DD-r2SCANH gives delta-Er2S3 (P21/m) (on the r2SCAN structure) (remark: 4f levels left out) a calculated band gap of 2.75 eV. Measurements on Er2S3 (P21/m) find a band gap of 2.58 eV (monoclinic, single crystal).
BEEF-vdW gives Cs₂Cd₃Te₄ (Ibam, #72) a calculated band gap of 1.59 eV. Experimentally, Cs2Cd3Te4 (Ibam) has a band gap of 2.45 eV (direct).